Relaxed structures from a DFT study of interstitial H in amorphous In-Hf oxide (In:Hf = 5:1)

They can include metastable forms and reference structures, such as a clean host or a free molecule. Learned potentials proposed many of the starting structures, and made any amorphous part.

A periodic cell (HHf10In50O95, charge +1), relaxed in r2SCAN:
156
Lattice="12.5907 0 0 0 12.5907 0 0 0 12.5907" pbc="T T T"
In 9.491 3.885 0.032
O 9.729 11.623 0.03
O 7.272 3.819 0.071
In 8.343 7.778 0.105
In 2.329 9.737 0.241
O 9.417 5.987 0.303
In 6.943 1.532 0.547
O 6.343 7.051 0.507
In 11.247 10.232 0.456
In 10.445 0.864 0.733
O 6.532 12.107 0.748
O 2.127 2.094 0.833
O 4.957 2.23 0.915
O 2.153 7.72 0.86
Hf 1.013 0.386 1.061
O 1.114 5.237 1.129
In 8.095 10.883 1.227
In 3.086 5.913 1.295
Hf 0.174 7.353 1.269
In 5.792 4.149 1.54
In 4.931 11.071 1.641
O 0.076 11.27 1.75
O 12.03 1.562 1.962
In 12.256 3.851 2.036
O 11.414 8.743 2.072
O 9.877 3.75 2.171
O 3.1 10.181 2.245
O 8.436 7.6 2.307
O 9.136 0.924 2.394
O 3.699 4.161 2.395
O 6.428 9.712 2.361
In 3.363 2.027 2.576
O 6.97 2.454 2.581
O 11.664 5.981 2.584
In 6.186 7.502 2.571
O 9.617 10.675 2.595
In 9.565 5.824 2.662
O 4.517 0.132 2.912
O 4.068 6.946 2.903
O 1.825 0.505 3.14
O 6.278 5.388 3.174
O 0.956 7.87 3.295
In 9.727 8.82 3.51
In 0.003 10.119 3.508
Hf 8.775 2.623 3.574
O 0.744 3.192 3.721
In 2.951 8.556 3.662
In 12.48 1.183 4.025
In 6.053 1.077 4.126
O 7.346 12.044 4.067
In 9.492 12.166 4.069
In 4.19 4.959 4.199
In 3.195 11.686 4.278
O 4.419 2.608 4.434
O 8.757 4.634 4.391
In 6.695 10.137 4.482
O 10.273 1.669 4.631
In 12.112 6.962 4.599
O 6.405 7.838 4.632
O 11.822 11.846 4.614
O 9.887 6.986 4.679
O 4.575 9.961 4.704
O 1.757 10.124 4.701
O 11.389 9.186 5.048
O 8.61 9.601 5.085
O 7.587 2.108 5.225
In 7.131 5.884 5.195
O 11.767 4.935 5.319
O 2.392 4.989 5.275
O 4.692 0.068 5.676
Hf 0.78 3.83 5.651
O 3.159 7.831 5.728
H 1.159 11.933 5.681
O 5.146 5.58 5.885
O 12.537 1.948 6.065
O 1.953 12.338 6.067
In 9.869 4.965 6.224
O 9.588 11.905 6.161
In 5.136 8.416 6.257
In 4.019 1.998 6.385
O 0.538 7.355 6.374
In 9.316 8.212 6.508
In 1.754 9.201 6.648
In 11.341 10.752 6.643
In 10.563 1.289 6.721
O 6.465 10.435 6.866
O 2.187 2.72 7.018
O 7.66 4.691 6.955
In 2.638 6.242 6.982
O 7.456 7.446 7.01
In 7.699 2.557 7.264
O 10.053 3.258 7.448
O 10.498 6.616 7.394
Hf 4.816 11.618 7.472
In 1.151 0.908 7.621
O 5.51 2.803 7.619
O 0.793 4.985 7.564
O 3.615 9.939 7.583
Hf 8.12 11.507 7.594
In 5.585 4.921 7.777
O 0.257 9.93 7.83
O 8.838 0.841 7.949
O 9.558 9.852 7.882
O 11.781 12.571 7.874
O 4.856 7.35 8.015
O 6.435 0.143 8.081
O 3.784 0.755 8.125
Hf 12.376 6.733 8.181
O 3.519 4.969 8.475
O 1.766 7.594 8.61
In 1.797 3.703 8.884
In 6.917 7.595 8.984
O 0.232 2.317 9.191
In 3.644 8.601 9.294
O 7.386 2.531 9.384
In 10.893 3.44 9.38
Hf 5.333 1.498 9.455
O 1.375 12.455 9.532
O 11.497 7.999 9.584
O 6.218 5.704 9.673
O 8.258 11.262 9.701
O 4.739 11.572 9.659
O 11.954 5.242 9.769
O 5.825 9.094 9.971
In 0.381 9.428 10.017
Hf 12.023 0.219 10.082
O 10.492 1.496 10.073
In 9.701 9.594 10.056
In 8.535 0.9 10.185
O 8.601 7.645 10.24
O 11.427 10.901 10.294
O 5.067 3.363 10.424
O 2.371 9.91 10.438
O 9.373 4.507 10.52
In 4.147 5.396 10.511
In 7.198 4.158 10.621
Hf 2.971 11.959 10.576
O 3.705 1.216 10.767
O 2.222 4.191 10.88
In 10.4 6.565 10.889
In 6.401 11.059 10.905
O 6.562 0.632 10.952
O 3.82 7.36 10.997
In 0.415 4.822 11.711
In 5.37 8.404 11.939
O 10.055 8.812 12.008
O 12.276 0.459 12.086
In 3.57 2.834 12.058
O 12.068 6.61 12.142
O 8.892 1.795 12.239
O 7.31 9.643 12.239
O 0.354 9.243 12.284
O 4.442 10.237 12.317
O 2.3 11.902 12.48
O 11.6 3.567 12.569
O 4.345 4.907 12.569

A periodic cell (HHf10In50O95, charge +1), relaxed in HSE06:
156
Lattice="12.5907 0 0 0 12.5907 0 0 0 12.5907" pbc="T T T"
O 11.58 3.612 0.004
In 9.471 3.917 0.046
O 7.261 3.836 0.067
In 8.344 7.803 0.113
O 9.759 11.635 0.066
O 9.414 6.023 0.243
In 2.333 9.736 0.254
In 11.268 10.236 0.43
O 6.35 7.104 0.519
In 6.954 1.539 0.574
In 10.437 0.881 0.75
O 2.161 2.072 0.825
O 4.972 2.244 0.911
O 2.15 7.717 0.862
O 6.553 12.15 0.886
Hf 1.009 0.392 1.054
O 1.114 5.24 1.124
In 8.105 10.894 1.202
In 3.077 5.906 1.312
Hf 0.17 7.359 1.269
In 5.788 4.153 1.542
In 4.946 11.052 1.651
O 0.073 11.28 1.743
O 12.028 1.575 1.953
In 12.241 3.882 2.037
O 11.421 8.777 2.063
O 9.825 3.805 2.187
O 3.106 10.179 2.248
O 8.449 7.599 2.308
O 9.145 0.965 2.424
O 3.704 4.151 2.404
O 6.435 9.7 2.376
In 3.387 2.008 2.564
O 6.959 2.463 2.594
O 11.657 5.985 2.566
In 6.188 7.494 2.593
O 9.564 10.699 2.625
In 9.569 5.852 2.713
O 4.512 0.116 2.924
O 4.059 6.946 2.9
O 1.823 0.525 3.132
O 6.268 5.388 3.179
O 0.948 7.858 3.29
In 9.736 8.849 3.502
In 12.587 10.159 3.508
Hf 8.752 2.654 3.596
In 2.933 8.551 3.642
O 0.687 3.217 3.726
In 12.473 1.208 4.011
In 6.044 1.07 4.131
In 9.475 12.2 4.075
In 4.191 4.933 4.205
O 7.342 12.057 4.182
In 3.189 11.685 4.277
O 4.396 2.577 4.445
O 8.749 4.682 4.45
In 6.703 10.13 4.478
O 9.951 7.028 4.637
In 12.121 6.966 4.593
O 11.833 11.885 4.604
O 10.249 1.696 4.654
O 6.368 7.825 4.661
O 4.578 9.971 4.694
O 1.755 10.124 4.689
O 11.397 9.239 5.041
O 8.597 9.565 5.085
O 7.554 2.131 5.223
O 2.394 4.971 5.284
O 11.763 4.95 5.338
In 7.106 5.891 5.259
O 4.676 0.059 5.686
Hf 0.766 3.834 5.66
O 3.13 7.818 5.707
H 1.144 11.974 5.657
O 5.134 5.515 5.9
O 12.535 1.954 6.058
O 1.939 12.354 6.056
In 5.072 8.46 6.234
O 9.611 11.902 6.152
In 9.87 4.952 6.261
In 4.003 1.969 6.396
O 0.512 7.366 6.369
In 9.35 8.208 6.489
In 1.74 9.188 6.632
In 11.356 10.765 6.632
In 10.562 1.3 6.722
O 6.472 10.417 6.872
O 2.184 2.704 7.043
O 7.631 4.638 6.994
In 2.649 6.227 6.973
O 7.556 7.351 7.001
In 7.671 2.53 7.265
O 10.513 6.611 7.38
O 10.073 3.258 7.466
O 3.624 9.916 7.55
Hf 4.826 11.604 7.47
In 1.129 0.908 7.614
O 5.492 2.761 7.63
O 0.804 4.987 7.571
Hf 8.135 11.495 7.564
In 5.57 4.865 7.79
O 0.274 9.951 7.815
O 8.826 0.844 7.922
O 9.584 9.846 7.853
O 11.776 12.586 7.87
O 4.901 7.371 7.976
O 6.443 0.111 8.093
O 3.802 0.728 8.145
Hf 12.383 6.73 8.175
O 3.519 4.972 8.485
O 1.799 7.58 8.558
In 1.787 3.702 8.889
In 6.937 7.55 8.946
O 0.217 2.326 9.198
In 3.657 8.58 9.265
O 7.366 2.499 9.399
In 10.88 3.436 9.396
Hf 5.343 1.463 9.469
O 1.374 12.478 9.53
O 11.531 8.006 9.579
O 6.217 5.677 9.662
O 8.297 11.247 9.666
O 4.738 11.528 9.655
O 11.934 5.242 9.773
O 5.86 9.051 9.959
In 0.391 9.454 10.003
In 9.733 9.575 10.017
Hf 12.023 0.235 10.085
O 10.473 1.488 10.068
In 8.531 0.89 10.182
O 8.63 7.654 10.191
O 11.439 10.907 10.286
O 5.058 3.348 10.428
O 2.383 9.899 10.393
O 9.359 4.48 10.526
In 4.147 5.38 10.518
In 7.198 4.139 10.616
Hf 2.968 11.943 10.564
O 3.741 1.18 10.793
In 6.443 11.005 10.802
O 2.206 4.18 10.878
In 10.401 6.571 10.892
O 6.589 0.56 10.961
O 3.849 7.349 10.959
In 0.408 4.833 11.715
In 5.364 8.406 11.925
O 10.036 8.844 11.993
O 12.267 0.485 12.083
In 3.582 2.821 12.052
O 12.08 6.625 12.13
O 7.3 9.678 12.232
O 8.887 1.809 12.26
O 0.371 9.262 12.265
O 4.426 10.207 12.345
O 2.266 11.882 12.454
O 4.325 4.91 12.576

A periodic cell (Hf10In50O95), relaxed in r2SCAN:
155
Lattice="12.5907 0 0 0 12.5907 0 0 0 12.5907" pbc="T T T"
In 9.452 3.917 0.046
O 9.652 11.657 0.027
O 7.233 3.85 0.082
In 8.297 7.811 0.12
In 2.272 9.745 0.233
O 9.38 6.022 0.304
O 6.311 7.047 0.539
In 11.165 10.254 0.479
In 6.906 1.549 0.555
In 10.416 0.889 0.705
O 2.107 7.726 0.849
O 2.108 2.087 0.852
O 6.441 12.16 0.867
Hf 0.976 0.385 1.042
O 4.933 2.261 0.959
O 1.083 5.239 1.112
In 3.047 5.928 1.319
Hf 0.133 7.371 1.257
In 8.007 10.938 1.279
In 5.759 4.18 1.559
In 4.847 11.075 1.694
O 0.005 11.298 1.746
O 12 1.594 1.926
In 12.229 3.867 2.031
O 11.378 8.749 2.085
O 9.851 3.79 2.178
O 8.383 7.61 2.325
O 2.99 10.208 2.265
O 9.151 0.963 2.404
O 3.657 4.179 2.408
O 6.341 9.701 2.392
O 9.599 10.666 2.547
In 3.318 2.035 2.61
O 6.961 2.485 2.591
O 11.636 5.983 2.576
In 6.131 7.517 2.613
In 9.532 5.849 2.685
O 4.018 6.978 2.907
O 4.428 0.134 2.99
O 1.743 0.513 3.143
O 6.223 5.405 3.217
O 0.914 7.866 3.295
In 9.681 8.836 3.507
In 12.532 10.135 3.511
Hf 8.771 2.651 3.585
O 0.71 3.201 3.722
In 2.892 8.58 3.674
O 7.346 12.011 3.882
In 12.412 1.181 3.985
In 9.474 12.168 4.044
In 6.073 1.081 4.095
In 4.16 4.909 4.236
In 3.051 11.709 4.311
O 8.707 4.672 4.415
O 4.354 2.608 4.452
In 6.632 10.178 4.51
O 11.681 11.855 4.54
O 10.28 1.728 4.638
In 12.095 6.928 4.594
O 9.898 7 4.652
O 6.306 7.874 4.686
O 4.492 10.045 4.72
O 1.653 10.143 4.739
O 11.328 9.203 5.08
O 8.553 9.598 5.078
O 7.622 2.089 5.216
O 11.735 4.899 5.335
O 2.344 4.985 5.289
In 7.075 5.929 5.265
Hf 0.759 3.798 5.666
O 3.099 7.832 5.718
O 5.133 0.179 5.768
O 5.091 5.554 5.923
O 12.564 1.861 6.024
O 9.514 11.923 6.147
In 9.827 4.947 6.245
In 5.029 8.518 6.286
O 2.638 12.438 6.253
In 3.968 1.865 6.384
O 0.485 7.349 6.376
In 9.348 8.222 6.487
In 11.299 10.77 6.618
In 10.527 1.288 6.714
In 1.698 9.195 6.661
O 6.394 10.411 6.877
O 2.153 2.665 7.035
O 7.619 4.643 6.979
In 2.635 6.232 6.994
O 7.535 7.37 7
In 7.644 2.515 7.263
In 1.178 0.721 7.443
O 10.488 6.596 7.391
Hf 4.694 11.683 7.433
O 10.05 3.243 7.459
O 5.484 2.751 7.618
O 0.774 4.959 7.579
O 3.584 9.907 7.563
Hf 8.049 11.49 7.6
In 5.539 4.845 7.793
O 0.232 9.983 7.834
O 11.771 12.569 7.829
O 9.539 9.858 7.861
O 8.793 0.825 7.955
O 4.846 7.367 8.006
O 6.401 0.066 8.214
Hf 12.361 6.71 8.187
O 3.84 0.798 8.306
O 3.483 4.945 8.488
O 1.753 7.59 8.587
In 1.764 3.621 8.876
In 6.902 7.557 8.948
O 0.155 2.312 9.233
In 3.637 8.628 9.306
O 7.373 2.518 9.415
In 10.858 3.436 9.402
Hf 5.358 1.502 9.509
O 1.382 12.49 9.468
O 11.479 8.011 9.573
O 6.18 5.689 9.664
O 8.245 11.217 9.698
O 4.66 11.397 9.663
O 11.911 5.253 9.776
Hf 12.033 0.275 10.048
O 5.832 9.02 10.008
In 0.336 9.459 10.019
In 9.699 9.594 10.034
O 10.445 1.477 10.067
In 8.512 0.859 10.201
O 8.581 7.65 10.221
O 11.405 10.943 10.275
O 5.039 3.371 10.445
O 9.34 4.519 10.528
In 4.1 5.393 10.513
O 2.32 9.906 10.451
Hf 2.956 11.97 10.546
In 7.177 4.167 10.627
In 6.376 11.002 10.843
O 3.8 1.144 10.904
O 2.189 4.149 10.873
In 10.364 6.58 10.891
O 6.573 0.568 11.002
O 3.774 7.357 10.993
In 0.387 4.822 11.697
In 5.316 8.386 11.976
O 10.014 8.826 12.001
O 12.255 0.491 12.059
In 3.55 2.834 12.085
O 12.037 6.611 12.135
O 8.853 1.833 12.245
O 0.283 9.251 12.308
O 7.254 9.674 12.285
O 4.383 10.198 12.378
O 2.233 11.895 12.45
O 11.557 3.586 12.56
O 4.298 4.921 12.578

A periodic cell (HHf10In50O95, charge -1), relaxed in r2SCAN:
156
Lattice="12.5907 0 0 0 12.5907 0 0 0 12.5907" pbc="T T T"
O 4.3 4.889 0
O 9.635 11.59 0.023
O 7.231 3.792 0.079
In 8.303 7.782 0.111
In 2.274 9.678 0.173
O 9.33 5.94 0.316
In 6.884 1.528 0.524
O 6.309 7.067 0.522
In 11.154 10.209 0.499
In 10.411 0.815 0.707
O 2.077 7.634 0.713
O 6.433 12.126 0.801
O 2.089 2.09 0.868
Hf 0.961 0.369 1.046
O 4.912 2.235 0.969
O 1.027 5.215 1.171
In 3.028 5.906 1.313
Hf 0.133 7.333 1.268
In 7.998 10.914 1.299
In 5.753 4.13 1.569
In 4.807 11.115 1.695
O 12.538 11.291 1.736
O 11.979 1.558 1.948
In 12.214 3.791 2.037
O 9.905 3.658 2.108
O 11.405 8.715 2.085
O 3.071 10.032 2.093
O 8.412 7.556 2.311
O 9.164 0.81 2.4
O 3.628 4.189 2.428
O 6.322 9.719 2.366
O 7.004 2.425 2.553
In 9.481 5.72 2.594
In 6.127 7.538 2.582
O 9.571 10.548 2.567
In 3.27 2.045 2.666
O 11.561 6.027 2.676
O 4.029 6.959 2.906
O 4.395 0.163 2.985
O 1.692 0.439 3.058
O 6.306 5.425 3.134
O 1.042 7.806 3.239
In 12.538 10.068 3.469
Hf 8.81 2.526 3.563
In 9.653 8.71 3.56
O 0.706 3.17 3.748
In 2.994 8.644 3.701
O 7.315 12.006 3.909
In 12.429 1.092 4.005
In 6.056 1.081 4.104
In 9.458 12.031 4.084
In 4.182 4.993 4.221
O 8.815 4.485 4.298
O 4.544 2.724 4.391
In 6.589 10.171 4.529
In 3.087 11.887 4.542
O 10.318 1.596 4.628
In 12.291 6.931 4.608
O 6.327 7.934 4.639
O 1.69 10.19 4.609
O 11.693 11.7 4.603
O 4.449 10.1 4.696
O 9.241 6.878 4.918
O 11.328 8.904 4.941
In 7.222 5.942 5.093
O 8.586 9.672 5.08
H 2.563 1.119 5.195
O 7.644 2.044 5.215
O 11.782 4.964 5.316
O 2.404 4.928 5.373
O 4.912 0.171 5.721
Hf 0.77 3.771 5.697
O 5.232 5.673 5.816
O 3.149 7.893 5.758
O 0.008 1.806 6.032
In 9.854 5.02 6.181
O 9.566 11.899 6.198
In 3.981 2.05 6.313
O 0.63 7.332 6.422
In 5.157 8.341 6.382
In 9.155 8.242 6.582
In 1.912 9.505 6.638
In 10.574 1.268 6.732
In 11.308 10.715 6.657
O 2.509 11.663 6.726
O 6.43 10.527 6.813
O 7.688 4.771 6.899
In 2.557 6.307 7.041
O 2.107 2.662 7.105
O 7.238 7.643 7.133
In 7.68 2.624 7.226
In 1.322 0.652 7.439
O 10.076 3.274 7.398
O 10.469 6.679 7.391
Hf 4.685 11.646 7.453
O 5.504 2.884 7.562
O 0.693 4.948 7.591
O 3.872 9.702 7.649
Hf 8.041 11.546 7.609
In 5.518 4.997 7.733
O 0.204 9.779 7.774
O 11.855 12.534 7.827
O 8.793 0.879 7.912
O 9.525 9.872 7.902
O 6.386 0.15 8.143
O 3.818 0.887 8.15
O 4.706 7.151 8.076
Hf 12.344 6.759 8.19
O 3.431 4.909 8.486
O 1.668 7.527 8.81
In 1.718 3.644 8.908
In 6.846 7.572 9.118
O 0.13 2.334 9.313
Hf 5.31 1.524 9.43
O 7.355 2.538 9.362
In 10.855 3.444 9.367
In 3.585 8.512 9.367
O 1.404 12.496 9.527
O 11.403 8.015 9.607
O 4.664 11.547 9.626
O 6.184 5.664 9.686
O 8.196 11.248 9.708
O 11.882 5.276 9.786
Hf 12.04 0.285 10.035
O 10.425 1.463 10.013
O 5.754 9.073 10.021
In 0.326 9.401 10.019
In 9.686 9.623 10.076
In 8.481 0.884 10.167
O 11.42 10.931 10.242
O 8.555 7.631 10.298
O 5.028 3.358 10.448
O 2.317 9.894 10.446
O 9.322 4.491 10.508
In 4.091 5.364 10.508
In 7.147 4.131 10.634
Hf 2.958 11.953 10.613
O 3.727 1.182 10.834
O 2.178 4.17 10.908
In 10.35 6.55 10.88
In 6.321 11.066 10.918
O 6.527 0.63 10.97
O 3.83 7.326 11.073
In 0.372 4.821 11.708
In 5.323 8.46 12.018
O 10.015 8.795 12.015
O 12.222 0.471 12.054
In 3.535 2.818 12.095
O 8.855 1.768 12.228
O 11.97 6.57 12.183
O 0.272 9.225 12.289
O 7.265 9.659 12.266
O 4.428 10.339 12.256
O 11.575 3.545 12.534
O 2.231 11.87 12.495
In 9.469 3.837 12.587

A periodic cell (HHf10In50O95, charge -1), relaxed in HSE06:
156
Lattice="12.5907 0 0 0 12.5907 0 0 0 12.5907" pbc="T T T"
O 4.287 4.893 0
O 7.227 3.792 0.066
In 8.315 7.799 0.115
O 9.683 11.577 0.066
In 2.292 9.688 0.17
O 9.331 5.952 0.295
In 6.895 1.52 0.539
O 6.328 7.115 0.528
In 11.204 10.201 0.476
In 10.41 0.815 0.723
O 2.092 7.639 0.709
O 2.124 2.077 0.857
O 6.469 12.136 0.882
Hf 0.962 0.383 1.036
O 4.926 2.243 0.957
O 1.034 5.212 1.174
In 3.027 5.904 1.323
Hf 0.156 7.327 1.291
In 8.028 10.9 1.278
In 5.756 4.131 1.558
In 4.842 11.088 1.709
O 12.547 11.31 1.73
O 11.982 1.566 1.941
In 12.196 3.813 2.038
O 9.884 3.668 2.094
O 11.456 8.749 2.078
O 3.094 10.024 2.084
O 8.447 7.556 2.317
O 9.171 0.817 2.414
O 3.647 4.183 2.429
O 6.353 9.71 2.386
In 3.314 2.019 2.634
O 6.993 2.419 2.557
In 9.486 5.721 2.574
In 6.135 7.537 2.592
O 9.538 10.542 2.615
O 11.55 6.036 2.676
O 4.04 6.952 2.902
O 4.408 0.143 2.988
O 1.699 0.476 3.05
O 6.334 5.429 3.095
O 1.083 7.721 3.235
In 12.517 10.114 3.467
Hf 8.799 2.536 3.563
In 9.649 8.71 3.591
In 2.992 8.635 3.685
O 0.632 3.205 3.766
In 12.428 1.117 3.997
O 7.322 12.019 4.011
In 6.054 1.076 4.122
In 9.455 12.05 4.093
In 4.146 4.97 4.228
O 8.837 4.498 4.285
O 4.498 2.692 4.398
In 6.597 10.163 4.542
In 3.097 11.876 4.534
O 10.299 1.598 4.637
In 12.313 6.942 4.612
O 1.686 10.184 4.577
O 11.696 11.726 4.604
O 6.318 7.915 4.653
O 4.454 10.096 4.682
O 11.347 8.897 4.896
O 9.199 6.876 4.962
In 7.218 5.902 5.059
O 8.576 9.641 5.112
H 2.519 1.065 5.232
O 7.617 2.088 5.207
O 11.781 5.005 5.344
O 2.4 4.92 5.409
O 4.901 0.175 5.729
Hf 0.748 3.782 5.716
O 3.129 7.895 5.741
O 5.25 5.615 5.783
O 12.587 1.814 6.022
In 9.848 5.041 6.186
O 9.587 11.889 6.203
In 3.967 2.033 6.33
O 0.621 7.326 6.439
In 5.139 8.314 6.376
In 9.1 8.226 6.612
In 1.923 9.507 6.611
In 10.566 1.285 6.729
In 11.306 10.729 6.669
O 2.519 11.639 6.722
O 6.441 10.546 6.808
O 7.687 4.775 6.889
O 2.09 2.631 7.122
In 2.547 6.317 7.064
In 7.665 2.643 7.217
O 7.185 7.672 7.185
In 1.315 0.621 7.391
O 10.088 3.293 7.397
O 10.447 6.691 7.41
Hf 4.699 11.635 7.452
O 5.495 2.885 7.559
O 0.684 4.941 7.614
O 3.89 9.681 7.636
Hf 8.048 11.55 7.599
In 5.483 4.994 7.718
O 0.223 9.813 7.74
O 11.856 12.562 7.817
O 8.769 0.899 7.869
O 9.53 9.864 7.901
O 4.615 7.102 8.023
O 6.389 0.132 8.166
O 3.837 0.867 8.157
Hf 12.328 6.754 8.196
O 3.412 4.876 8.5
O 1.652 7.53 8.816
In 1.7 3.627 8.914
In 6.873 7.544 9.159
In 3.579 8.497 9.349
Hf 5.317 1.511 9.433
O 0.094 2.374 9.366
O 7.342 2.529 9.361
In 10.827 3.457 9.37
O 1.4 12.539 9.502
O 11.417 8.035 9.609
O 4.662 11.526 9.63
O 6.174 5.648 9.66
O 8.216 11.252 9.7
O 11.846 5.29 9.801
Hf 12.039 0.319 10.029
O 10.396 1.459 9.987
O 5.762 9.043 10.012
In 0.343 9.417 9.998
In 9.721 9.627 10.063
In 8.467 0.887 10.156
O 11.44 10.944 10.22
O 8.579 7.629 10.31
O 2.334 9.903 10.411
O 5.029 3.355 10.457
O 9.299 4.473 10.515
In 4.073 5.347 10.503
In 7.134 4.122 10.626
Hf 2.945 11.964 10.585
O 3.742 1.177 10.833
O 2.162 4.163 10.911
In 10.369 6.566 10.903
In 6.333 11.042 10.871
O 6.538 0.6 10.982
O 3.858 7.313 11.039
In 0.368 4.828 11.713
O 12.216 0.498 12.048
In 5.319 8.456 12.005
O 10.015 8.818 12.011
In 3.546 2.815 12.086
O 8.858 1.761 12.241
O 11.993 6.585 12.19
O 0.308 9.254 12.25
O 7.269 9.678 12.251
O 4.442 10.317 12.277
O 2.213 11.867 12.462
O 11.567 3.583 12.552
In 9.459 3.839 12.58

A periodic cell (HHf10In50O95, charge +1), relaxed in r2SCAN:
156
Lattice="12.5907 0 0 0 12.5907 0 0 0 12.5907" pbc="T T T"
In 9.498 3.909 0.006
O 7.289 3.843 0.056
In 8.366 7.804 0.058
O 9.485 6.025 0.238
In 2.383 9.76 0.278
In 6.969 1.558 0.529
O 6.368 7.072 0.494
In 11.175 10.264 0.551
In 10.469 0.897 0.667
O 2.14 2.112 0.84
O 2.192 7.729 0.842
O 6.546 12.171 0.83
O 4.974 2.238 0.905
Hf 1.013 0.423 1.031
O 1.12 5.267 1.08
In 3.112 5.928 1.238
In 8.076 10.895 1.18
Hf 0.213 7.363 1.293
In 5.789 4.155 1.508
In 4.942 11.13 1.652
O -0.001 11.373 1.745
O 12.036 1.624 1.899
In 12.268 3.887 1.987
O 9.885 3.777 2.127
O 11.447 8.752 2.144
O 3.169 10.152 2.198
O 3.684 4.187 2.348
O 8.466 7.596 2.278
O 9.192 0.959 2.361
O 6.417 9.718 2.36
O 9.612 10.645 2.524
In 3.365 2.053 2.581
O 6.998 2.474 2.558
O 11.676 5.988 2.558
In 6.216 7.526 2.563
In 9.602 5.842 2.653
O 4.476 0.168 2.925
O 4.101 6.952 2.867
O 6.299 5.397 3.117
O 1.799 0.543 3.195
O 1.027 7.754 3.289
In 9.722 8.814 3.518
In 12.558 10.187 3.467
Hf 8.805 2.647 3.55
In 2.993 8.568 3.627
O 0.71 3.227 3.702
In 12.426 1.196 3.967
O 7.344 12.05 3.971
In 9.472 12.183 3.996
In 6.08 1.114 4.087
In 4.159 4.999 4.147
O 4.439 2.697 4.389
O 8.804 4.646 4.353
In 3.172 11.781 4.368
O 1.746 10.161 4.524
In 6.662 10.171 4.49
O 11.674 11.858 4.515
O 10.301 1.732 4.626
O 6.426 7.823 4.644
O 9.902 7.003 4.703
In 12.183 7.021 4.668
O 4.545 10.041 4.742
O 11.441 9.179 5.021
In 7.117 5.815 5.093
O 8.601 9.604 5.081
O 7.612 2.159 5.204
O 2.382 5.025 5.259
O 11.82 5.001 5.353
O 4.816 0.227 5.64
Hf 0.81 3.821 5.623
O 3.207 7.9 5.697
O 5.162 5.546 5.827
O 0.018 1.852 6.011
O 9.503 11.956 6.102
In 9.898 4.991 6.208
In 4.134 2.126 6.371
In 5.201 8.43 6.35
O 0.673 7.461 6.483
In 9.209 8.186 6.529
In 1.939 9.49 6.5
In 11.223 10.75 6.493
O 2.484 11.863 6.48
In 10.594 1.268 6.708
O 6.386 10.484 6.814
O 2.206 2.671 6.914
O 7.721 4.789 6.913
In 2.669 6.292 6.952
O 7.286 7.603 7.113
In 7.752 2.614 7.252
In 1.288 0.738 7.426
O 10.085 3.251 7.422
O 10.482 6.659 7.381
Hf 4.646 11.68 7.398
O 5.606 2.9 7.617
O 0.833 4.992 7.553
Hf 8.046 11.54 7.559
O 3.708 9.801 7.661
O 0.281 9.968 7.682
In 5.583 5.014 7.752
O 9.579 9.869 7.816
O 11.842 12.474 7.78
O 8.837 0.845 7.931
O 4.64 7.211 7.999
O 6.388 0.145 8.051
O 3.853 0.918 8.137
Hf 12.393 6.712 8.186
H 0.476 10.751 8.221
O 3.491 4.901 8.439
In 1.807 3.609 8.821
O 1.523 7.578 9.034
O 0.248 2.231 9.117
In 6.932 7.595 9.108
Hf 5.368 1.5 9.44
O 7.424 2.508 9.383
In 10.922 3.366 9.38
In 3.554 8.534 9.359
O 1.448 12.366 9.428
O 11.375 7.986 9.557
O 8.256 11.218 9.644
O 4.676 11.534 9.581
O 11.935 5.2 9.741
O 6.215 5.701 9.674
Hf 12.107 0.153 10.024
O 10.531 1.393 10.019
O 5.755 9.051 9.975
In 9.799 9.606 10
In 8.558 0.86 10.172
O 11.622 10.789 10.25
O 8.616 7.647 10.305
O 5.083 3.347 10.417
In 0.392 8.985 10.431
O 9.375 4.474 10.481
In 4.119 5.36 10.469
In 7.197 4.138 10.601
O 2.326 9.859 10.569
Hf 2.985 11.916 10.599
O 3.747 1.157 10.798
O 2.224 4.133 10.835
In 6.372 11.023 10.809
O 6.585 0.571 10.934
In 10.406 6.497 10.861
O 3.829 7.315 11.049
In 0.452 4.872 11.655
O 12.331 0.483 12.02
In 3.581 2.81 12.04
O 12.194 6.737 12.01
In 5.346 8.43 11.98
O 10.071 8.89 12.009
O 8.908 1.825 12.192
O 7.287 9.662 12.207
O 4.493 10.327 12.269
O 11.612 3.63 12.508
O 4.355 4.89 12.528
O 0.349 9.242 12.532
O 2.303 11.909 12.515
O 9.716 11.674 12.564
